First-principles data

Q: What does B3LYP-D4/C-PCM with no outer waters give for [Ni(C2H2N3)(H2O)5]+ in water (octahedral, triplet, ligand bound by 1 ring N; ligand, in any protonation state: 1,2,3-triazole)?
A: The bond distance from Ni to the endocyclic N atom of the ligand is 2.009 Å, the d_min(Ni–OH2) is 2.093 Å and the longest Ni–O(H2O) bond is 2.118 Å.

Q: What does B3LYP-D4/C-PCM with no outer waters give for [Ni(C2H3N3)(H2O)5]²⁺ dissolved in water (octahedral, triplet, ligand bound by 1 ring N, protonated at ring N; ligand, in any protonation state: 1,2,4-triazole)?
A: The bond distance from Ni to the endocyclic N atom of the ligand is 2.047 Å, the d_min(Ni–OH2) is 2.099 Å and the longest Ni–O(H2O) bond is 2.104 Å.